First-principles data

bare (010)-oriented β-Ga<sub>2</sub>O<sub>3</sub> surface, band of the antisymmetric C-H stretch of CH3 bonded to N (mixed with the C-H stretch of CH3 bonded to Si; the lower in wavenumber of 2 such; 2 modes per cell) at the reacting site after the step SiMe3(NMe2) → SiMe3* + NMe2*, in-plane cell area of 1.4 nm² by r²SCAN+rVV10 (remark: such values missed their lab check in r2SCAN+rVV10; the product may have lower forms) -> harmonic freq. (intensity-weighted avg.) 3064 cm⁻¹, anharmonic vibrational frequency in the Morse approximation 2934 cm⁻¹, harmonic frequency of the deuterated isotopologue (D replacing H) 2268 cm⁻¹
amorphous HfOF<sub>2</sub> (a-HfOF<sub>2</sub>), reaction HfH4* → Hf vacancy + HfH4(g) at a top Hf atom (originally bonded to 6 F), surface area of 1.39 nm² per cell by HSE06-D3(BJ)//r²SCAN+rVV10 (remark: not checked against measurements; one site of one small amorphous model) -> desorption energy (E<sub>des</sub>) of the etch product 4.64 eV
the gas-phase ligand exchange MoO2F2 + BCl3 → MoO2ClF + BCl2F by ωB97X-D3(BJ) -> d(Mo-F) for the reacting bond of reactant 1 1.84 Å, first-reactant Mayer bond order for the Mo–F bond that undergoes reaction 0.82, Hirshfeld charge q_Mo in reactant 1 1.10 e, B–Cl interatomic distance for the bond undergoing reaction in the second reactant 1.74 Å, Mayer's bond order for the reacting boron-chlorine bond in the second-listed reactant 1.33, B Hirshfeld charge (reactant 2) 0.16 e
Al7BN8 (Cm), interstitial Si, an ordered alloy by DD-RSH-CAM (remark: a lower state may be missing; not converged with the cell's size; this method missed its lab check) -> (2-/-) CTL above the VBM 5.07 eV, (2-/-) CTL below the CBM 0.83 eV
solid C4H14B2Cl6N2Si2 (SMILES C[Si](C)(Cl)[NH+]1[B-](Cl)(Cl)[NH+]([Si](C)(C)Cl)[B-]1(Cl)Cl), molecular crystal, space group Pbca, 4 formula units per primitive cell by r²SCAN+rVV10//rev-vdW-DF2 (remark: the same calculation in rev-vdW-DF2 missed its lab check on differences between like compounds) -> vibrationless sublimation energy Δ<sub>sub</sub>E at 0 K 119.5 kJ mol⁻¹, enthalpy of sublimation at 298 K 115.8 kJ mol⁻¹
C-type Y<sub>2</sub>O<sub>3</sub>, Ge dopant on an Y site paired with an O vacancy (Ge<sub>Y</sub>–V<sub>O</sub>), charge -1, on the Y site with 6 O at 2.25 to 2.33 Å, atom: Ge with 2 O at 1.91 to 1.92 Å and 2 Y at 3.00 to 3.01 Å, part of the defect by DFT-r2SCAN -> QTAIM atomic charge of Ge in the ground state 0.15 e
diamond cubic Si (Fd-3m), Mn on Si's site, charge +1, 2 unpaired electrons by DFT-HSE06 (remark: from a small supercell, whose images affect the defect strongly) -> Mn-Si bond length (4 nearest Si atoms) 2.49 Å, radial force constant k<sub>r</sub> between Mn and each of its 4 nearest Si neighbours 5.0 eV/Å²
F_ad on Pt(111) by detailed balance with unit sticking on r²SCAN+rVV10//rev-vdW-DF2 (remark: the same calculation in rev-vdW-DF2 missed its lab check on binding energies) -> log10(k<sub>des</sub>/s⁻¹) at 200 °C -17.4, log10(k<sub>des</sub>/s⁻¹) at 300 °C -11.9, log10(k<sub>des</sub>/s⁻¹) at 400 °C -8.1
zinc-blende GaAs, Pt dopant on a Ga site (Pt<sub>Ga</sub>), charge 0, spin 3/2, about Td symmetry, nucleus: Ga with 4 As at 2.45 Å, 6.94 Å from the atom with the most spin, mean of 12 alike by DFT-HSE06 (remark: the ground state is unsure; the isotropic part lacks core polarization) -> ⁶⁹Ga principal hyperfine coupling constant (smallest in magnitude) -2.35 MHz, intermediate-magnitude principal value of the ⁶⁹Ga hyperfine tensor -2.47 MHz, ⁶⁹Ga A-tensor eigenvalue of largest magnitude -2.58 MHz
F-Ge(110) surface with each top Ge atom singly terminated, etch step (*Ge)(*GeF)GeF2 + H2O(g) → (*Ge)GeF2(OH) + *GeHF (H2O breaking the Ge-Ge chain bond; once the site has reacted with 1 F2), simulation cell of 1.36 nm² by transition-state theory on HSE06-D3(BJ)//r²SCAN+rVV10 (remark: r2SCAN+rVV10 missed its lab check on barriers) -> log10(r/s⁻¹) for barrier crossing per vacant site from the gas at 1 Torr and 25 °C -6.2, log10(r/s⁻¹) for barrier crossing per vacant site from the gas at 1 Torr and 250 °C -3.0, log10(r/s⁻¹) for barrier crossing per vacant site from the gas at 1 Torr and 600 °C -1.2, log₁₀[k(25 °C)/s⁻¹] for reaction from the adsorbed complex -4.6, log₁₀[k(250 °C)/s⁻¹] for reaction from the adsorbed complex 2.5, log₁₀[k(600 °C)/s⁻¹] for reaction from the adsorbed complex 6.3
the reaction SiHCl3* → SiCl3* + H* on Si-terminated C54-TiSi2(111) precovered with 8.8 Br per nm², 1.36 nm² cell by r²SCAN+rVV10//rev-vdW-DF2 (remark: the same calculation in rev-vdW-DF2 missed its lab check on clean surfaces' barriers; the surface itself rearranges; the layer has a lower arrangement that the search missed; the search may have missed a lower arrangement of the layer; may include a further rebuilding of the surface; the layer is metastable) -> reaction barrier measured from the adsorbed reactant 1.85 eV
amorphous oxide of In and Ga in the atomic ratio 3:1, O atom (bonded to 2 In and 1 Ga; 2.87 Å from the defect) at an O vacancy holding one H (charge +1; as H on metal; the missing O was bonded to 4 In; nearest metals In at 2.2 Å, In at 2.4 Å, In at 2.6 Å, In at 2.7 Å and Ga at 2.9 Å) by HSE06 on r²SCAN geometries (remark: such values missed their lab check; a learned potential made the glass) -> ¹⁷O quadrupole coupling constant (C_Q) 6.06 MHz
hydroxylated α-Al2O3(0001), with 15.3 bridging OH per nm², band of the symmetric Si-C stretch of CH3 bonded to Si (one mode per cell) at the reacting site after the step O-H* + SiMe2(NMe2)2 → O-SiMe2(NMe2)* + HNMe2, 1.4 nm² cell by DFT-PBEsol (remark: the product may have lower forms) -> d<sub>avg</sub> of the bonds involved in the stretching mode 1.877 Å
gaseous Mo(PhEt), name: (ethylbenzene)molybdenum by G0W0@ωB97X-D3(BJ)//ωB97X-D3(BJ) (remark: not checked against measurements) -> E<sub>B</sub> of occupied level 19 (numbered from the HOMO, degenerate levels grouped) 20.3 eV, E<sub>B</sub> of occupied level 20 (numbered from the HOMO, degenerate levels grouped) 22.8 eV, E<sub>B</sub> of occupied level 21 (numbered from the HOMO, degenerate levels grouped) 24.3 eV, E<sub>B</sub> of occupied level 22 (numbered from the HOMO, degenerate levels grouped) 25.7 eV
cleavage of the Si–N bond of the silicon nitride cluster model SiF<sub>3</sub>-NHSiH<sub>3</sub> by H<sub>2</sub>SO<sub>4</sub> in aqueous solution, microsolvated by 3 additional H2O, c(preassociated etchant) = 1 mol/L, associative path by ωB97M-V/SMD//B3LYP-D4 (remark: this method missed its lab check; the change with temperature is unreliable; counts from a minimum that may not be reached; rough, as its top isn't a saddle; ωB97M-V's Si-N barriers are far below those from measured etch rates) -> Gibbs free energy barrier at 80 °C (largest rise from the reactants or any preceding minimum, including off-path minima) 55.5 kJ mol⁻¹, log10 of the Eyring rate constant per bond (s⁻¹) at 80 °C and 1 M preassociated etchant 4.7
scission of Zr(C<sub>2</sub>H<sub>4</sub>)I<sub>3</sub>* into ZrI<sub>3</sub>* and C<sub>2</sub>H<sub>4</sub>* on Al-terminated ZrAl<sub>3</sub> (110) in the D0₂₃ (ZrAl3-type) structure by RPBE//rev-vdW-DF2 (remark: no saddle was found on the path) -> E<sub>a</sub> along the proposed path (from the adsorbed reactant) 0.46 eV
an extra Co atom in amorphous Zr2Al2O7, charge -1, Fermi level at mid-gap, mean over cells' lowest sites by DD-PBE0 on r²SCAN geometries (remark: not checked against measurements; a learned potential made the glass; an electronic state is unsure; this method may prefer other sites) -> solution energy referenced to the isolated Co atom 0.78 eV
Re monomer on Cu(110) by RPBE (remark: the same calculation in r2SCAN+rVV10 missed its lab check on metal adatoms; the adatom is metastable, as it's lower once it enters or rearranges the surface; functionals disagree on its spin) -> E<sub>ad</sub>, free-atom reference (negative for exothermic adsorption) -3.166 eV
C<sub>2</sub>H<sub>5</sub> on acac-precovered Ir(111) (3.1 acac/nm²), 1.61 nm² cell, acac: acetylacetonate by rev-vdW-DF2 (remark: this method missed its lab check on clean surfaces; the layer rearranges into a higher form than its reference, and a lower one may exist; the layer has a lower arrangement that the search missed; the search may have missed a lower arrangement of the layer) -> ΔE<sub>form</sub> (ref. CH<sub>4</sub>(g) and H<sub>2</sub>(g)) 1.42 eV
Ti<sub>3</sub>SiC<sub>2</sub> (P6<sub>3</sub>/mmc, No. 194), Zn dopant on a Si site (Zn<sub>Si</sub>) by PBEsol on r²SCAN geometries (remark: not checked against measurements) -> defect formation energy of dissolved Zn, chemical potentials fixed by bulk Zn and bulk Si 0.93 eV
Mg<sub>3</sub>CdTe<sub>4</sub> (P-43m, No. 215), As interstitial (As<sub>i</sub>), ordered alloy by r²SCAN+rVV10 (remark: the spin is unsure; a lower state may be missing) -> number of unpaired spins in charge state +1 0.0, number of unpaired spins in charge state 0 1, number of unpaired spins in charge state -1 0.0, As local moment for q = 0 (PAW sphere) 0.24 μ_B
reaction Ti(CH3)Cp2* → TiCp2* + CH3* on Si/Ti-terminated Ti5Si3(0001) by harmonic transition-state theory on RPBE//rev-vdW-DF2 (remark: the program warned about an electronic state) -> log10 of the backward rate constant in site⁻¹ s⁻¹ at 300 °C and unit coverages 1.2
CH<sub>3</sub>O on O/Rh(111) at an O precoverage of 11.9 atoms/nm², in-plane cell area 1.01 nm² by r²SCAN+rVV10//rev-vdW-DF2 (remark: the same calculation in rev-vdW-DF2 missed its lab check on clean surfaces; the slab's lower magnetic state isn't used) -> energy of formation from CH<sub>4</sub>(g), H<sub>2</sub>O(g) and H<sub>2</sub>(g) 1.62 eV, ΔE<sub>ads</sub> relative to the clean surface (positive = weaker adsorption) 0.82 eV
reaction Mo(PhEt)* + O* → Mo* + cyclo[C(CH2CH3)(O)CHCHCHCHCH]* on Mo(321), PhEt: ethylbenzene by harmonic transition-state theory on optB88-vdW//rev-vdW-DF2 (remark: the same calculation in rev-vdW-DF2 missed its lab check on barriers; an adsorbate's ring lies on the surface, and has nearly left its metal; the saddle is only one stage's, and another may be higher; the barrier may be too low, as DFT didn't follow the whole path; DFT didn't follow the whole path) -> 200 °C forward rate constant per site at unit coverages, log10(k/s⁻¹) -13.1, 300 °C forward rate constant per site at unit coverages, log10(k/s⁻¹) -8.6, 400 °C forward rate constant per site at unit coverages, log10(k/s⁻¹) -5.4